polar orthorhombic HfO2 (Pca2_1), indium substituting for hafnium (In_Hf), total spin moment of 0 μB in the -1 charge state and 1 μB in the -2 charge state / DD-r2SCAN (remark: one charge is never the lowest (negative U)) / offset ΔQ of the potential energy curve minima for charge states -1 and -2: 2.39 amu^½ Å / largest single-atom relaxation between charge states -1 and -2: 0.28 Å